Simulation summary

β-Ga2O3 (C2/m), In atom occupying a Ga lattice site (In_Ga), Ga(oct) site, charge state 0, [defect] = 1 × 10²⁰ cm⁻³, axes labelled so that b < c < a by r2SCAN + T-matrix and Boltzmann transport (remark: this method missed its lab check) => κ_L along a at 300 K 13.1 W/m-K, lattice thermal conductivity along the b axis at 300 K 21.0 W/m-K, lattice thermal conductivity κ_L along c* at 300 K 16.8 W/m-K
CF on an amorphous Al2O3 film surface with [OH] = 7.2 nm⁻², non-dissociative adsorption, θ = 0.90 nm⁻² by r2SCAN+rVV10 (remark: one small patch, and a learned potential made the glass; the surface is metastable, as it has a lower form; at best metastable, as a reacted form is lower in r2SCAN+rVV10; a bond of the surface opens) => surface preparation energy (distortion to the adsorption geometry) 3.64 eV, adsorbate preparation energy 0.20 eV, interaction term of the adsorption energy, with adsorbate and surface in their deformed geometries -5.53 eV, non-local van der Waals contribution to the adsorption energy -0.14 eV, change in zero-point vibrational energy on adsorption 0.11 eV, highest harmonic vibrational frequency of the adsorbate 1347 cm^-1
gas-phase dissociative ionization e⁻ + TaMeCl3 → TaMeCl2 + Cl⁺ + 2 e⁻ by PBE0-D3(BJ)//ωB97X-D3(BJ) (remark: not checked against measurements; a ground state's spin is unsure) => thermodynamic threshold energy at 0 K 17.59 eV
cyclo[CCCHCH(O)CHCH]* + * → cyclo[CCCCHCH(O)CH]* + H* over Mo(110) by RPBE//rev-vdW-DF2 (remark: not checked against measurements) => reaction energy for separately adsorbed reactants and products 0.39 eV
the aqueous cleavage of the In-O bond of In(OH)F(H2O)-OIn(OH)2(H2O) (a cluster model of In2O3) by F⁻, 3 further explicit waters, etchant at 1 mol/L, a path on which the metal first binds the new group by ωB97M-V/SMD//B3LYP-D4 (remark: this method missed its lab check; the change with temperature is unreliable; rough, as its top isn't a saddle; the metal has fewer neighbors than in many solids, so may react far more easily than its film; the metal may hold too few waters; ωB97M-V's barriers on metals are below measured ones; forms with a further bridge, which can be much lower, were left out) => largest free energy barrier at 80 °C measured from the reactants or any preceding minimum 38.8 kJ mol⁻¹, log₁₀(k_TST/s⁻¹) per bond (80 °C, [etchant] = 1 M) 7.1
amorphous In-Ga-Zn oxide (In:Ga:Zn = 1:1:4), In atom (with a share of the trapped electrons; neighbours O at 2.17, 2.20, 2.23, 2.27 and 2.57 Å; nearest metal Ga at 2.82 Å; 1.77 Å from the defect) at an O vacancy (charge 0; the missing O was bonded to 1 In, 1 Ga and 1 Zn; nearest metals Ga at 1.4 Å, In at 1.8 Å, Zn at 2.5 Å, In at 3.5 Å and In at 3.5 Å) by r2SCAN meta-GGA (remark: a learned potential made the glass) => Δn_s in the atomic sphere relative to the same atom without the defect 0.08
2L α-In2Se3 (AcBbA/BcCaB, tetrahedral sides inward), 2 GPa out-of-plane compression, bottom-to-top site notation, anions capitalized by rev-vdW-DF2 with spin-orbit coupling (remark: not checked against measurements; a layer's own planes slip at some shifts, so it may keep its form only by symmetry) => difference in mean electrostatic potential at the atomic sites (upper layer minus lower) -15.9 mV
β-Si3N4(0001) carrying OH at 6.0 per nm² and NH at 6.0 per nm², with 6.0 OH per nm² converted to F, removal of one surface atom as SiF4(g), 1.50 nm² supercell by HSE06//r2SCAN+rVV10 (remark: not checked against measurements; an upper bound; the starting surface has a lower form) => lowest removal energy found among the sites, with any ligands supplied by the surface 8.25 eV
Zn0.67Mg0.33O (wurtzite), Y content 8.33% of cation sites, compensating cation vacancies 4.17% of cation sites, unstressed, disorder represented by a single Zn26Mg16Y4O48 quasirandom cell by DFT-LDA (remark: not checked against measurements) => k_t² 14.8 %
amorphous multicomponent oxide with In, Ga and Zn cations in a mole ratio of 1:1:2, Zn atom (bonded to 5 O at 1.93 to 2.24 Å), pristine, quenched model 4 by HSE06 on r2SCAN geometries (remark: such values missed their lab check; a learned potential made the glass) => ⁶⁷Zn quadrupolar coupling constant C_Q 34.7 MHz
gas-phase dissociative electron attachment e⁻ + YCl2(NHMe) → YCl2⁻ + NHMe by CCSD(T)//ωB97X-D3(BJ) (remark: not checked against measurements) => thermodynamic threshold energy at 0 K 2.43 eV
cleavage of the Al–Sb bond by HCl in water for the Al(OH)2(H2O)-SbH2 cluster model of AlSb, reactants plus 3 explicit H2O, preformed etchant complex conc. 1 M, incoming group attaches to the metal first by ωB97M-V/C-PCM//B3LYP-D4 (remark: this method missed its lab check; includes the metal's uptake of water; the metal may hold too few waters) => ΔG of the reactant complex vs. separated reactants (25 °C) -24.1 kJ mol⁻¹, ΔG of TS1 for Al-Cl bond formation at 25 °C with respect to the separate reactants -21.9 kJ mol⁻¹, ΔG of the first intermediate (bond unbroken, new non-aqua ligand on the metal) vs. separated reactants at 25 °C -37.2 kJ mol⁻¹, G(TS2) − G(separated reactants) for the Al–Sb bond-breaking step at 25 °C 0.0 kJ mol⁻¹, Gibbs energy of the second intermediate relative to the separated reactants (with the bond broken and a new group other than water on the metal, 25 °C) -12.5 kJ/mol, free energy of the third activated complex (H transfer) relative to the sum of the individual reactant free energies at 25 °C -13.5 kJ mol⁻¹